Simulation summary

According to r2SCAN ΔSCF on r2SCAN+rVV10 geometries, an F atom (bonded to Ga of the surface; F-surface Ga 1.86 Å) of reacted NF3 (split into NO (with O from the slab, on O), F (on In and Zn) and 2 × F (on Ga)) on bare amorphous InGaZnO4 (coverage 0.86 per nm²) (remark: not checked against measurements; one small patch, and a learned potential made the glass; other products may be lower) has a ΔEB(F 1s) relative to N-bonded F in NF3 gas of -4.63 eV, a F 1s BE shift, initial-state part (reference: F bonded to N in gas-phase NF3) of -2.78 eV and a final-state relaxation contribution to the F 1s chemical shift from fluorine bonded to nitrogen in the free NF3 molecule of -1.85 eV.
According to r2SCAN+rVV10, 4-atom Ag cluster supported on α-cristobalite SiO2(101) with a single-silanol density of 4.9 nm⁻² (energetically preferred 3D or upright adsorption geometry) has a shortest Ag-Ag distance in the cluster of 2.57 Å, a min. distance to a surface oxygen atom of 2.31 Å, a Q_Bader of the cluster of 0.12 e, a cluster-projected net spin moment, Hirshfeld scheme of 0.0 μB and an E_adh, frozen free-cluster reference (positive = bound) of 1.34 eV.